* clean (100) surface of TiN, reaction [C2F3O2]* + Ru(EtCp)2 → EtCp* + [C2F3O2]Ru(EtCp)* (Ru(EtCp)2 = bis(ethylcyclopentadienyl)ruthenium) at a full inhibitor layer of CF3COOH (bound by CF3COOH → C2O2F3* + ½ H2; 5.6 per nm²), less one molecule per cell,, 1.78 nm² cell: rev-vdW-DF2//r²SCAN+rVV10 (remark: not checked against measurements; a lower path may exist; from a constrained structure, not a true saddle) apparent barrier (transition state vs. separated reactants) 4.99 eV, ΔE‡ (from the adsorbed state) 5.57 eV
* gas-phase reaction BiH2(iPr) → BiH + C3H8: CCSD(T)//PBE0-D3(BJ) (remark: not checked against measurements; spin-orbit coupling is treated only roughly) heat of reaction at 298 K (ΔH, negative if exothermic) -21.9 kJ/mol
* amorphous gallium zinc oxide with an atomic Ga:Zn ratio of 1:5, O atom (neighbours Ga at 1.91 Å (which has 3 O), Zn at 2.02 Å (4 O), Zn at 2.03 Å (4 O), Zn at 2.05 Å (4 O); 3.2 Å from the defect) at an O vacancy (charge +1; the missing O was bonded to 2 Ga and 1 Zn; nearest metals Ga at 1.6 Å, Zn at 1.8 Å, Ga at 2.1 Å, Zn at 3.4 Å and Zn at 3.4 Å): r2SCAN (remark: a learned potential made the glass; this form is never the stable one in HSE06) s contribution to the local spin moment in the PAW sphere 0.005 electrons, p-projected spin density integrated over the atomic PAW sphere 0.058 electrons
* monoclinic ZrO2 (P21/c), C on O's site next to a vacancy of O, charge -1, spin 1/2, on the O site with 4 Zr at a mean 2.21 Å and the O site with 3 Zr at a mean 2.09 Å, about C1 symmetry, nucleus: Zr with 6 O at 2.10 to 2.30 Å and 1 C at 2.19 Å, 6.19 Å from the atom with the most spin: PBEsol on HSE06 geometries (remark: not checked against measurements) ⁹¹Zr quadrupole coupling constant C_Q -29.6 MHz
* MoCpN adsorbed on Mo(111): optB88-vdW//rev-vdW-DF2 (remark: the same calculation in rev-vdW-DF2 missed its lab check) energy of formation from Mo(s), CH4(g), NH3(g) and H2(g) 2.95 eV
* reaction Rh(OAc)(g) → Rh(g) + OAc(g): CCSD(T)//ωB97X-D3(BJ) (remark: not checked against measurements; a ground state's spin is unsure; an atom's spin-orbit lowering may be too small) D_0 3.66 eV
* amorphous InGaZnO4 cooled from the melt at 3 K/ps, O atom (bonded to 1 In, 1 Ga and 1 Zn; 3.73 Å from the defect) at an O vacancy holding one H (charge -1; as H on metal; the missing O was bonded to 3 In; nearest metals In at 1.6 Å, In at 2.1 Å, In at 2.2 Å, Ga at 2.9 Å and Ga at 3.5 Å): LAK on r²SCAN geometries (remark: such values missed their lab check; a learned potential made the glass; metals trap two of the electrons, and in HSE06 such forms are almost never as stable as charge +1) C_Q(¹⁷O) -4.09 MHz
* gas-phase dissociation CHF2CF2CHF2⁻ (in loosely held pieces) → CHF2CF2CHF⁻ (as loosely held pieces) + F, parent molecule: 1,1,2,2,3,3-hexafluoropropane: ωB97M-V//ωB97X-D3(BJ) (remark: not checked against measurements; the ion is at best metastable) 0 K dissociation energy 2.39 eV
* CoSi2(111) without adsorbates, its outer trilayer consisting of one Co plane between two Si planes, surface Si atom (bonded to 3 Co and 2 Si, and to Cl and Zr of the adsorbate; 0.1 Å below the adsorbate-free surface's top heavy atom; one of 2 alike) beside reacted ZrCl4 (split into Cl3Zr (on Co and Si) and Cl (on Co and Si)), coverage 0.91 per nm²: r²SCAN on r²SCAN+rVV10 geometries (remark: other products may be lower) atoms-in-molecules (AIM) charge on Si in the ground state 0.66 e, Si Bader charge (core-hole state, incl. hole charge) -0.24 e
* B-doped Ru(0001) (one substitutional dopant, site 4.2 Å below the surface): RPBE on rescaled rev-vdW-DF2 geometries (remark: the same calculation in rev-vdW-DF2 missed its lab check on pure metals) substitution energy of B for Ru (B referenced to gas-phase BH3 minus 3/2 H2, Ru to solid Ru) 1.13 eV
* bare InP (110) substrate, surface P atom (bonded to H and 3 In; 0.4 Å below the adsorbate-free surface's top heavy atom) beside reacted HCl (split into Cl (on In) and H (on P)), coverage 0.68 per nm²: PBEsol ΔSCF on r²SCAN+rVV10 geometries (remark: its lab check passed, but had no case like this; other products may be lower) phosphorus 2p3/2 ionisation energy referred to the adsorbate-free surface's vacuum level after calibration against a single measured line 134.28 eV, P 2p3/2 CLS relative to the substrate component 0.77 eV
* N + Tc system (two neutral atoms in free space), lowest electronic state found, the interaction energy over the bare nuclei's repulsion: scalar-relativistic r²SCAN (remark: not checked against measurements) screening function at an interatomic distance of 0.45 Å 0.0864, screening function at an interatomic distance of 0.5 Å 0.0713, screening function at an interatomic distance of 0.6 Å 0.0484
* bare GaN (10-10) substrate, surface Ga atom (bonded to 3 N, and to C of the adsorbate; 0.2 Å above the adsorbate-free surface's top heavy atom) beside reacted InMe3 (split into CH3In (on Ga and N), CH3 (on N) and CH3 (on Ga)), coverage 1.01 per nm²: HSE06 ΔSCF on r²SCAN+rVV10 geometries (remark: its lab check passed, but had no case like this; other products may be lower) Ga 2p3/2 CLS relative to the substrate component -0.55 eV
* Sc + Cs system (two neutral atoms in free space), lowest electronic state found, spin-unrestricted: scalar-relativistic r²SCAN expectation value of the S² operator with the atoms 0.6 Å apart 2.01, expectation value of the S² operator with the atoms 0.7 Å apart 2.01, expectation value of the S² operator with the atoms 0.8 Å apart 2.00, expectation value of the S² operator with the atoms 0.9 Å apart 2.00, expectation value of the S² operator with the atoms 1 Å apart 6.01, expectation value of the S² operator with the atoms 1.1 Å apart 6.02
* amorphous In2O3, In atom (bonded to 5 O; 3.64 Å from the defect) at an O vacancy (charge +2; the missing O was bonded to 3 In; nearest metals In at 2.2 Å, In at 2.4 Å, In at 2.6 Å, In at 3.2 Å and In at 3.6 Å): r2SCAN (remark: not checked against measurements; a learned potential made the glass; without the cell's charged background, about 0.2 eV higher per unit of positive charge; with the core hole its sign may differ) initial-state indium 1s core-electron binding energy minus its mean value in the film without defects -0.05 eV, defect-induced initial-state shift in the In 1s binding energy of the same atom -0.12 eV
* amorphous In-Ga-Zn oxide (In:Ga:Zn = 1:3:2), Ga atom (bonded to 4 O; 3.95 Å from the defect) at interstitial H (charge -1; as a hydroxyl; nearest metals Zn at 2.6 Å, In at 2.6 Å, In at 2.7 Å, Ga at 3.0 Å and Ga at 3.1 Å): LAK on r²SCAN geometries (remark: such values missed their lab check; a learned potential made the glass; metals trap two of the electrons, and in HSE06 such forms are almost never as stable as charge +1) quadrupole interaction constant C_Q of the ⁷¹Ga nucleus -23.7 MHz
* the gas-phase dissociation AlH3(PH3) → AlH2(PH3) + H: ωB97M-V//ωB97X-D3(BJ) (remark: not checked against measurements) D_0 3.67 eV
* layered hexagonal (held flat) Al0.67Sc0.33N with Lu on 4.17% of the cation sites, stress-free, one quasi-random Al30Sc16Lu2N48 cell: PBEsol (remark: not checked against measurements) energy relative to the wurtzite phase 42.9 meV per formula unit
* wz-CoO(0001) with 5.7 bridging OH nm⁻², as a model of the native oxide on cobalt, bis(ethylcyclopentadienyl)ruthenium adsorbed on a full inhibitor layer of butanethiol (bound by BuSH + OH* → C4H9S* + H2O; 5.7 per nm²), 1.40 nm² cell, gas at 10 Pa: transition-state theory on r²SCAN+rVV10 (remark: not checked against measurements; with estimated vibrations) log10 of the equilibrium fractional coverage of the molecular (non-dissociated) precursor state at 250 °C, ignoring its reactions -10.2
* unsupported AlN(110) film (NaCl structure, Fm-3m, 7 cation layers), bare: one-shot HSE06 on r²SCAN+rVV10 orbitals and geometries (remark: not checked against measurements; the k-mesh can miss a band edge) E_vac − E_CBM(bulk) averaged over both faces 0.20 eV
* rearranged form of fluorinated β-Ga2O3(010), with terminal F and bridging F, after replacing 4.4 O per nm² by 2 F each, 1.37 nm² cell: r²SCAN+rVV10 (remark: a rebuilt layer, which a real surface needn't reach) E_vac(modified) − E_vac(unmodified), each relative to the potential deep in the slab 0.21 eV
* cleavage of the Cr(CO)3–CO bond in gas-phase Cr(CO)4: B2GP-PLYP-D3(BJ)//ωB97X-D3(BJ) (remark: not checked against measurements; the double hybrid and the other functionals disagree; a ground state's spin is unsure) D_0 2.88 eV
* SiO2(101) (α-cristobalite, OSiMe3: 2.4 nm⁻², OH: 2.4 nm⁻²), O atom (in C3H6O2; bonded to C, and to Si of the surface) of reacted EtCOOH (turned into C4H9O2 (with CH3 from the slab, on Si)), coverage 0.61 per nm²: r²SCAN+rVV10 (remark: one of several forms of this termination; other products may be lower) O–C bond length 1.42 Å, length of the O-Si bond to the substrate 1.64 Å, vertical position with respect to the top non-H surface atom prior to adsorption -1.2 Å
* alpha-Al2O3 (R-3c), Sb on Al's site, charge +1, spin 1/2, about C3 symmetry, nucleus: O with 3 Al at 1.85 to 1.97 Å and 1 Sb at 2.04 Å, 2.04 Å from the atom with the most spin, mean of 3 alike: DD-PBE0 on HSE06 geometries (remark: this charge is never the stable one) ¹⁷O isotropic hyperfine coupling constant -126 MHz, axial component of the ¹⁷O hyperfine tensor, (A∥ − A_iso)/2 -27.9 MHz, ¹⁷O nuclear quadrupole coupling e²Qq/h 2.72 MHz, Voronoi spin population of the atom 0.159 electrons
* gaseous AlCl(NEt2), name: chloro(diethylamido)aluminium: ωB97M-V without VV10//ωB97X-D3(BJ) (remark: not checked against measurements) electronic contribution to the mean static polarizability 15.9 Å^3
* Ca and Hf co-doped wurtzite GaN (16.7% and 16.7% of cation sites, respectively), (0001) film at 0% biaxial strain, one quasi-random Ga32Ca8Hf8N48 cell: r2SCAN (remark: not checked against measurements) a-axis length 3.355 Å, lattice parameter c 5.302 Å
* cyclo-CCHCH(O)CHCH adsorption structure on W(110): rev-vdW-DF2 (remark: this method missed its lab check; some starts fell apart, so it may be short-lived) formation energy referenced to gas-phase H2O, CH4 and H2 3.70 eV
* Hf2Zn (I4/mmm), r2SCAN structure: r2SCAN ballistic-limit conductance per cross-sectional area, current crossing the (001) plane 0.403 ×10¹⁵ S/m², ballistic-limit conductance per cross-sectional area, current crossing the (100) plane 0.654 ×10¹⁵ S/m², ballistic-limit conductance per cross-sectional area, current crossing the (110) plane 0.650 ×10¹⁵ S/m², ballistic-limit conductance per cross-sectional area, current crossing the (101) plane 0.643 ×10¹⁵ S/m², ballistic-limit conductance per cross-sectional area, current crossing the (111) plane 0.646 ×10¹⁵ S/m²
* amorphous HfO2 with 6.7 OH per nm², reaction OH* + pyrrole → NC4H4* + H2O, 1.19 nm² cell, gas at 10 Pa: transition-state theory on ωB97M-V//r²SCAN+rVV10 (remark: not checked against measurements; one patch of a glass that a learned potential made) Arrhenius activation energy of the gaseous product's desorption step, 250 °C 0.98 eV, log10 k_des (k_des in s⁻¹) for the gaseous product at 250 °C 6.7
* protolysis reaction MoCl5(g) + (CH3)3CNH2(g) → Mo((CH3)3CNH)Cl4(g) + HCl(g): PW6B95-D3(BJ)//ωB97X-D3(BJ) (remark: the same calculation in ωB97M-V missed its lab check on activation energies) enthalpy barrier at 298 K with respect to the free reactants on the doublet potential energy surface 15.1 kJ/mol
* amorphous gallium zinc oxide with an atomic Ga:Zn ratio of 1:1, O atom (neighbours Ga at 1.82 Å (which has 3 O), Ga at 1.83 Å (4 O), Zn at 1.96 Å (4 O); 3.1 Å from the defect) at an O vacancy (charge +1; the missing O was bonded to 2 Ga and 1 Zn; nearest metals Ga at 1.9 Å, Ga at 1.9 Å, Ga at 3.5 Å, Ga at 3.6 Å and Zn at 3.6 Å): LAK on r²SCAN geometries (remark: not checked against measurements; a learned potential made the glass; the structure isn't a minimum in HSE06; this form is never the stable one in HSE06) ¹⁷O a_iso -36.0 MHz, smallest-magnitude principal value of the ¹⁷O hyperfine tensor -25.2 MHz, intermediate-magnitude ¹⁷O A-tensor principal component -25.4 MHz, largest-magnitude principal value of the ¹⁷O hyperfine tensor -57.2 MHz
* FeH(CO)4⁺ + H dissociation channel of the isolated, rearranged FeH2(CO)4⁺ ion: ωB97M-V//ωB97X-D3(BJ) (remark: not checked against measurements; a ground state's spin is unsure) 0 K dissociation energy 2.91 eV